Q: What does DFT (r2SCAN) give for tetragonal antiperovskite AsCr3N (100) (t_film = 10.5 Å) (remark: doubtful: the cells may be in different spin or electronic states, so their differences needn't come from the stated change)?
A: The E_surf is 0.74 J/m2.